Computed values

MS-PBEl gives Ti6PdBi [Pm-3, cubic] an average DOS within approximately ±0.4 eV of the Fermi level of 1.065 states/eV per atom.